r2SCAN+SOC gives Ag3Pt2Y (Imm2, no. 44) a theoretical energy band gap of 0.0 eV. PBEsol gives CaF4Rb2 (I4/mmm, no. 139) a theoretical energy band gap of 6.0 eV. HSE06 gives GaGe3Ti2 (Amm2, no. 38) ((001) plane strained biaxially by +2.4%) a theoretical energy band gap of 0.0 eV. r2SCAN predicts that Al4As3InN2 (I-4m2, no. 119) (same cell size and shape as GaAl4N2As3) has a theoretical energy band gap of 0.0 eV. HSE06 gives CuIrNb2 (P4/mmm, no. 123) (same cell size and shape as Nb2IrPd) a theoretical energy band gap of 0.0 eV. r2SCAN+SOC gives AlMnNiW (F-43m, no. 216) (shear strain of +4.5% between the [001] and [110] directions) a theoretical energy band gap of 0.0 eV. TASK predicts that CO2 (R-3m, no. 166) has a theoretical energy band gap of 9.5 eV. HSE06 predicts that AlGa (Cm) has a theoretical energy band gap of 0.0 eV. PBEsol gives CoMn3Ni2 (P4/mmm, no. 123) a theoretical energy band gap of 0.0 eV. rev-vdW-DF2 gives Zr4W (I4/m) (on the lattice of Ti4W) a theoretical energy band gap of 0.0 eV. PBEsol0 predicts that MgHg3SSe2Te (Cm) (+1.2% biaxial strain in the (100) plane) has a theoretical energy band gap of 1.2 eV. r2SCAN predicts that LaSi6Sr2 (P6/mmm, no. 191) has a theoretical energy band gap of 0.0 eV. r2SCAN predicts that HfV3C2N2 (P3m1) (on the lattice of HfTa3C2N2) has a theoretical energy band gap of 0.0 eV. B3LYP gives I3KV (P63/mmc, no. 194) (remark: not the ground state) a theoretical energy band gap of 3.6 eV. PBEsol+DMFT predicts that LaPdMnGe2 (I-4m2) (+2% biaxial strain in the (110) plane) has a theoretical energy band gap of 0.0 eV. HSE06 gives N2TaTi (Cmc21, no. 36) (same cell size and shape as TaWN2) a theoretical energy band gap of 0.0 eV.